GeS3Sr (R3m, rhombohedral) by GLLB-SC (remark: doubtful) → electron effective mass 0.64 mₑ
GeO8Si2Ti (P-1, triclinic), at 16 GPa by r²SCAN (remark: doubtful) → electron effective mass 2.29 mₑ
4H-silicon carbide, under biaxial strain of -1% in the (11-20) plane by LDA → electron effective mass 0.35 mₑ [observed: unstrained SiC (4H, P63mc): electron mass = 0.36 m_e (300 K)]
Ga3Al2PAs4 (R3m) by PBE → electron effective mass 0.06 mₑ
AlO6ScY2 (P-6m2, hexagonal) by LDA → electron effective mass 0.85 mₑ
cubic perovskite sodium tantalate by LDA (remark: doubtful) → electron effective mass 0.38 mₑ
CaTi2GeO6 (Fm-3m), at 3 GPa by PBEsol → electron effective mass 0.55 mₑ
rock-salt magnesium sulfide (Fm-3m, cubic), under biaxial strain of +1% in the (001) plane by LDA → electron effective mass 0.34 mₑ
cesium germanium bromide (R3m, rhombohedral), lattice parameters set to CsGeCl3 values by r²SCAN → electron effective mass 0.08 mₑ
ordered ZrS1.5Se0.5 (P3m1, trigonal) by PBE+SOC (remark: doubtful: the gap is so narrow that the bands may be inverted) → electron effective mass 0.55 mₑ
Br3Cl3Cs2PbSn (Pm, monoclinic), at 3 GPa by PBE → electron effective mass 0.19 mₑ
RbAsF6 (R-3), -1.6% uniaxial strain along [0001] by PBE+D3 (remark: doubtful: this method may have relaxed the cell to another structure than the given one) → electron effective mass 1.08 mₑ